DFT results

compound & space group & system & method & lowest optical phonon at the zone centre (negative if imaginary) [cm⁻¹] \\
\hline
tetragonal NiPtCo$_{2}$Cu$_{2}$ & No. 123 & +1% biaxial strain in the (001) plane & SevenNet-l3i5 (machine-learned potential) & 78.68 \\
tetragonal ZnPt$_{2}$TiLa & No. 119 & - & SevenNet-l3i5 (machine-learned potential) & 51.99 \\
LaCuSe2 & R-3m & - & LDA & 54.50 \\
rhombohedral Ti$_{3}$C & No. 167 & - & PBEsol & 66.80 \\
orthorhombic V$_{5}$Si & No. 65 & - & HSE06 & 153.7 \\
SiGe3O8 & P-4 & -2.4% biaxial strain in the (001) plane & HSE06 & 44.95 \\
trigonal Hg$_{3}$Mg$_{3}$S$_{4}$Te$_{2}$ & No. 156 & - & PBEsol & 15.83 \\
monoclinic AlWO$_{4}$ & No. 12 & +2% biaxial strain in the (001) plane, other dimensions held & PET-OMAD-S+D3(BJ) (machine-learned potential) & 160.4 \\